Calculated properties

| Compound | Symmetry | Case | Theory | Remark | Result |
|---|---|---|---|---|---|
| hexagonal RuNi2Cu | P-6m2 | (11-20) face, 3.8 Å slab | PBEsol | - | density of states within about 0.2 eV of the Fermi energy 1.536 states/eV per atom; degree of spin polarisation around E_F -35.89 %; maximum spin magnetic moment on a single atom 0.481 Bohr magnetons |
| tetragonal SrScAs | P4/nmm | - | PET-OMat-S (machine-learned potential) | - | minimum optical phonon frequency ω_min at the Γ point (imaginary modes negative) 66.74 1/cm |
| tetragonal ScAuAg | I4mm | (110) face, 5.0 Å slab | HSE06 | - | work function 3.8 eV |
| La3Cu4Al4 | I-42m | Zn substituting for Cu, 1 in 12 | PBEsol | - | density of states within about 0.4 eV of the Fermi energy 0.549 states/eV per atom |
| trigonal MgScCu2Ga2 | P-3m1 | Ag replacing Cu, 1 of 12 replaced | PBEsol | - | density of states within about 0.4 eV of the Fermi energy 0.421 states/eV per atom |
| PbCl3 | Fm-3m | - | GLLB-SC | - | m_h* (harmonic average over directions) 0.625 m₀ |
| rhombohedral Ga4Al4PAs7 | R3 | Sn replacing Al (site 2 of 2), 1 of 8 replaced | MACE-MPA-0 (machine-learned potential) | - | substitution energy E_sub 0.5 eV |
| cubic MgTiIrAl | F-43m | (110) face, 13.1 Å slab | LDA | - | calculated band gap 0.0 eV |
| orthorhombic Ga5AlN6 | C222 | neutral N vacancy (next to 1 Al and 3 Ga), vs. pure elements, 24 atoms/cell | LDA | doubtful: it includes the strain energy of another functional's geometry | ΔE_f 4.6 eV |
| β-strontium cyanamide | - | (10-10) face, 5.7 Å slab | PBEsol | - | valence band maximum below the vacuum level 3.9 eV |
| ε-FeSi-type nickel monosilicide | - | W replacing Si, 1 of 16 replaced | PET-MAD-S 1.6 (machine-learned potential) | - | substitution energy E_sub 0.0 eV |
| monoclinic La2NSeF | C2/m | (110) face, 11.4 Å slab | PBEsol | - | surface energy 0.9 J/m² |
| monoclinic SrCuBiSe3 | P21/m | (010) face, 6.1 Å slab | r2SCAN+SOC | doubtful: it includes the strain energy of another functional's geometry | surface energy 0.6 J/m² |
| Mg5Y | - | (101) film, about 13 Å thick ({301} on the underlying tetragonal axes), with Ag for the outermost Mg | MGGAC | - | work function 3.8 eV |
| YbZnPb | P63mc | (10-10) surface, 4.1 Å film | HSE06 | doubtful: it includes the strain energy of another functional's geometry | surface energy 0.8 J/m² |
| monoclinic Ge8SSe2Te5 | Pm | neutral S-on-Se antisite (6-fold site), vs. pure elements, 32 atoms/cell | PBEsol | - | ΔE_f 0.0 eV |
| cubic YRuGa3 | Pm-3m | Pb replacing Ga (14-fold site), 1 of 18 replaced | OFR2 | - | density of states within about 0.4 eV of the Fermi energy 0.400 states/eV per atom |
| Sr2Pt3Ga4Sn | P-4m2 | Ca substituting for Sr, 1 in 8 | r2SCAN+SOC | - | density of states within about 0.4 eV of the Fermi energy 0.433 states/eV per atom |
| tetragonal Zr3NbCu2 | P4/mmm | - | r2SCAN | doubtful: the k-mesh, or the interpolation on it, may be too coarse | unit-cell parameter a 3.294 Å; length of lattice vector c 10.16 Å |
| monoclinic In8N3P2As3 | Pm | - | HSE06 | - | calculated energy of the lowest unoccupied state relative to the highest occupied state 0.038 eV |
| orthorhombic Zn2TaN3 | Cmc21 | (100) face, 14.6 Å slab | r2SCAN | - | surface energy 1.1 J/m² |
| A15 V3Ge | - | Re replacing Ge, 1 of 8 replaced | PBEsol | - | substitution energy E_sub 0.4 eV |
| cubic Ni6Zn2N | Fm-3m | (111) face, 8.3 Å slab | PBEsol | - | work function 5.4 eV |
| tetragonal Ti2NiPtGe2 | P-4m2 | - | SevenNet-0 (machine-learned potential) | - | cell volume per atom 17 A^3/atom |